Simulation summary

1. ZnN2O6 (space group Pa-3): GGA-PBEsol volume 11.7 Å³/atom